| Compound | System | Functional | Result |
|---|---|---|---|
| gaseous WSF4⁺ | doublet, cation of: tetrafluorosulfidotungsten | ωB97X-D3(BJ) | stockholder (Hirshfeld) charge on W 1.06 e; stockholder (Hirshfeld) charge on S 0.26 e; minimum Hirshfeld charge on a single F atom -0.09 e; maximum Hirshfeld atomic charge q_max(F) -0.07 e; Hirshfeld spin population on the W atom 0.02; Hirshfeld spin population on the S atom 0.89 |
| gaseous WO2(NMe2)⁺ | singlet, cation of: (dimethylamido)dioxotungsten | ωB97X-D3(BJ) | stockholder (Hirshfeld) charge on W 1.17 e; Hirshfeld charge on each O atom -0.24 e; Hirshfeld (stockholder) charge on the dimethylamido moiety 0.31 e |
| gaseous WF5(OtBu)⁻ | doublet, anion of: (tert-butoxo)pentafluorotungsten | ωB97X-D3(BJ) | stockholder (Hirshfeld) charge on W 0.68 e; minimum Hirshfeld charge on a single F atom -0.31 e; maximum Hirshfeld atomic charge q_max(F) -0.26 e; net Hirshfeld charge on the OtBu ligand -0.21 e; Hirshfeld spin population on the W atom 0.79; min. Hirshfeld spin on one F atom 0.00 |
| gaseous WCl2(NH2) | name: amidodichlorotungsten | ωB97X-D3(BJ) | stockholder (Hirshfeld) charge on W 0.43 e; Hirshfeld charge on each Cl atom -0.19 e; Hirshfeld charge of the amido ligand -0.04 e; Hirshfeld spin population on the W atom 2.69; Hirshfeld spin population on each Cl atom 0.12; Hirshfeld spin population on the NH2 ligand 0.08 |